With r2SCAN, we obtain for W on Ga's site with added H near the interface of amorphous SiO2 on amorphous InGaZnO4 (model 2) (1.8 Å into the amorphous InGaZnO4 from interface 1) (remark: one site in one model; includes a wider rearrangement of the stack; an unsure charge correction; the passivant doesn't stay bonded at the defect; not checked against measurements) a H binding energy at fixed charge state q = +3 (free-atom reference, positive = bound) of 1.87 eV, a binding energy Eb referenced to an isolated H atom, positive for a bound state, for the Fermi level at the valence band maximum of amorphous InGaZnO₄ of 4.16 eV, a dissociation energy for release of a free H atom, EF at midgap of a-InGaZnO₄ of 3.41 eV and a binding energy of H relative to a free H atom (positive if bound), Fermi level at the CBM of amorphous InGaZnO₄ of 2.65 eV.